At the rev-vdW-DF2 level, the loss of one H atom from adsorbed HCOO to the Co(0001) surface, leaving CO2* and H* (remark: this method missed its lab check) shows a forward activation barrier from the adsorbed reactant of 0.87 eV.

According to rev-vdW-DF2, the band of the symmetric N-H stretch of NH2 bonded to Si (one mode per cell) at the reacting site before the step N-MoF5* + N2H4 → N-MoF4(NHNH2)* + HF (earlier: MoF6 binds at N-H and loses F as HF; one surface proton had also moved) on β-Si3N4(0001) with 6.0 NH2 and 6.0 NH per nm² (1.5 nm² cell) (remark: not checked against measurements) has a surface-normal component of the infrared intensity per cell of 5.5 km/mol.

According to rev-vdW-DF2//r²SCAN+rVV10, MoOCl4 adsorbed on a full inhibitor layer of trimethoxy(propyl)silane (bound by Si(nPr)(OMe)3 + H* → SiC5H13O2* + CH4O; 2.8 per nm²), less one molecule per cell, on amorphous SiO2 with 4.1 OH per nm² (1.45 nm² cell) (remark: not checked against measurements; one patch of a glass that a learned potential made; the slab has a lower form) has an adsorption energy for molecular (undissociated) adsorption, negative if favourable of -0.87 eV.

According to r²SCAN-D4/SMD//B3LYP-D4, the aqueous reaction H3PO4 + Ti(NH2)3(NHTi(NH2)3) → Ti(NH2)4 + Ti(NH2)3(OP(O)(OH)2) (undissociated molecules at 1 mol/L in pure water, no explicit solvent) (remark: checked against only a few measurements) has a reaction free energy at 25 °C of -115.4 kJ/mol.

According to LAK on r²SCAN geometries, a Zn atom (bonded to 4 O; to 5 O without the defect; 3.47 Å from the defect) at an O vacancy (charge 0; the missing O was bonded to 4 Zn; nearest metals Zn at 1.5 Å, Zn at 1.8 Å, Zn at 1.9 Å, Zn at 2.8 Å and Zn at 3.3 Å) in amorphous In-Ga-Zn oxide (In:Ga:Zn = 1:1:4) (remark: such values missed their lab check; a learned potential made the glass) has a C_Q(⁶⁷Zn) of 41.1 MHz.

According to optB88-vdW//rev-vdW-DF2, the loss of one H atom from adsorbed CH3CHNHCH3 to the Ir(111) surface, leaving CH3CNHCH3* and H* (remark: the same calculation in rev-vdW-DF2 missed its lab check) has a forward activation barrier from the adsorbed reactant of 0.57 eV.

At the r²SCAN+rVV10 level, wurtzite GaN with La on 8.33% of the cation sites (stress-free, one quasi-random Ga44La4N48 cell, single domain) shows an e33 (clamped-ion) of -0.93 C/m², an internal-strain part of the piezoelectric stress constant e33 of 1.85 C/m² and a clamped-ion C33 of 412 GPa.

According to r²SCAN + a wind-force scattering model, the hop of a host Si atom into an adjacent Si vacancy in ScSi (scandium monosilicide) [Cmcm, #63] (2.43 Å jump with fractional vector 0, -0.16, -0.5) (remark: this method missed its lab check; not relaxed in its magnetic state; its sign is often wrong in transition metals) has an electron-wind coefficient K = Z*_wind ρ for current along the jump (negative for a push along the electron flow) of 108 micro-ohm cm, a wind-force coefficient for electromigration, K = ρZ*_wind, with j ∥ b (negative = force in the direction of electron flow) of 201 micro-ohm cm and an electron-wind coefficient K = Z*_wind ρ for current along c (negative for a push along the electron flow) of 37 micro-ohm cm.